Computed values

CaF2-type platinum dialuminide, substitutional Lu on the Pt site, site fraction 1/16 / HSE / substitution energy E_sub 3.27 eV
MgCd6ZnSe8 (P-42m), Sb substituting for Se (next to 3 Cd and 1 Mg), 1 in 16 / GGA-PBEsol (remark: doubtful) / substitution energy E_sub 2.37 eV
tetragonal yttrium disilicide, substitutional Hf on the Y site, site fraction 1/10 / PET-OMAD-S (machine-learned potential) / substitution energy E_sub 1.24 eV
Mg3La4Ge (P4/mmm), Cd substituting for Mg (14-fold site), 1 in 12 / PET-MAD-S 1.6 (machine-learned potential) / substitution energy E_sub -0.52 eV
CdInAlSe4 (I-4), Cl substituting for Se, 1 in 20 / LDA (remark: doubtful: it includes the strain energy of another functional's geometry) / substitution energy E_sub 0.12 eV
antiperovskite Ca3SnO, substitutional Cl on the Sn site, site fraction 1/7 / r²SCAN / substitution energy E_sub 1.81 eV
monoclinic Cd2Zn4SSe5 (Cm, no. 8), substitutional Hg on the Zn site (site 4 of 4), site fraction 1/12 / PET-MAD-S 1.6 (machine-learned potential) / substitution energy E_sub 1.36 eV
Heusler NbCo2Al (Fm-3m), W substituting for Nb, 1 in 8 / r²SCAN / substitution energy E_sub 0.78 eV
L12 AuCu3 (Pm-3m, no. 221), substitutional Lu on the Au site, site fraction 1/8 / PET-MAD-S 1.6 (machine-learned potential) / substitution energy E_sub 0.10 eV
Nb3Mo3CoAl (R3), Pd substituting for Co, 1 in 4 / HSE (remark: doubtful: it includes the strain energy of another functional's geometry) / substitution energy E_sub -0.36 eV
B2 uranium monoarsenide, substitutional Sn on the As site, site fraction 1/16 / GGA-PBEsol / substitution energy E_sub 1.87 eV
Al6C3N2 (R-3m), Se substituting for N, 1 in 8 / r2SCAN+D4 (remark: doubtful: it includes the strain energy of another functional's geometry) / substitution energy E_sub 3.44 eV
trigonal SnSb11 (P3m1, no. 156), substitutional Ge on the Sn site, site fraction 1/4 / GGA-PBEsol / substitution energy E_sub 0.27 eV
SrGa2O4 (Ama2), F substituting for O (site 1 of 3), 1 in 24 / SevenNet-l3i5 (machine-learned potential) / substitution energy E_sub -0.03 eV
hexagonal CrRh3 (P-6m2, no. 187), substitutional Ni on the Rh site (next to 3 Cr and 9 Rh), site fraction 1/27 / GGA-PBEsol / substitution energy E_sub 0.36 eV
1T-hafnium(IV) sulfide (P-3m1, no. 164), substitutional Li on the Hf site, site fraction 1/9 / r2SCAN+rVV10 / substitution energy E_sub 6.21 eV
β-bismuth tetratitanate, substitutional vanadium on the Ti site (site 2 of 2), site fraction 1/8 / HSE (remark: doubtful: it includes the strain energy of another functional's geometry) / substitution energy E_sub 1.89 eV
cotunnite hafnium dioxide, substitutional Sr on the Hf site, site fraction 1/16 / MACE-MPA-0 (machine-learned potential) / substitution energy E_sub 6.54 eV
tetragonal Pd5SnSe (P4/mmm, no. 123), substitutional Ge on the Sn site, site fraction 1/4 / SevenNet-0 (machine-learned potential) / substitution energy E_sub 0.47 eV
stannite copper cadmium tin selenide (I-42m, no. 121), substitutional Ge on the Se site, site fraction 1/16 / r2SCAN+D3(BJ) / substitution energy E_sub 2.26 eV
cubic HfCo2 (Fd-3m, no. 227), substitutional Ni on the Co site, site fraction 1/16 / PET-OMat-S (machine-learned potential) / substitution energy E_sub -0.11 eV
tetragonal RuSn2 (I4/mcm, no. 140), substitutional In on the Ru site, site fraction 1/8 / SevenNet-0 (machine-learned potential) / substitution energy E_sub 1.75 eV
cubic La2O3 (Ia-3), Pb substituting for La (site 1 of 2), 1 in 16 / GGA-PBEsol / substitution energy E_sub 6.83 eV
cubic Pt6CuSb (Fm-3m, no. 225), substitutional Ge on the Sb site, site fraction 1/4 / PET-MAD-S 1.6 (machine-learned potential) / substitution energy E_sub -0.28 eV
MgLaY (I4mm), In substituting for Mg, 1 in 9 / LDA (remark: doubtful: it includes the strain energy of another functional's geometry) / substitution energy E_sub -0.95 eV
ZnCN2 (C2), As substituting for N, 1 in 16 / HSE / substitution energy E_sub 2.24 eV
chalcopyrite zinc tin antimonide, substitutional Cd on the Sn site, site fraction 1/8 / GGA-PBEsol / substitution energy E_sub 0.53 eV
monoclinic La3NOS2 (C2/m, no. 12), substitutional Cl on the S site (6-fold site), site fraction 1/8 / SevenNet-l3i5 (machine-learned potential) / substitution energy E_sub -0.24 eV
MoPt2Si3 (Pmc21), Cu substituting for Pt (10-fold site), 1 in 8 / SCAN+rVV10 (remark: doubtful: it includes the strain energy of another functional's geometry) / substitution energy E_sub 1.75 eV
rhombohedral ordered In0.5Ga1.5NAs (R3m, no. 160), substitutional P on the N site (next to 3 Ga and 1 In), site fraction 1/8 / r2SCAN+rVV10 (remark: doubtful) / substitution energy E_sub -1.16 eV
monoclinic ordered In0.5Al0.5As0.25Sb0.75 (Cm, no. 8), substitutional Te on the As site (next to 3 Al and 1 In), site fraction 1/6 / PET-OMat-S (machine-learned potential) / substitution energy E_sub 0.01 eV
hexagonal Cu10Sn3 (P63/m, no. 176), substitutional Ge on the Sn site, site fraction 1/6 / PET-MAD-S 1.6 (machine-learned potential) / substitution energy E_sub 0.21 eV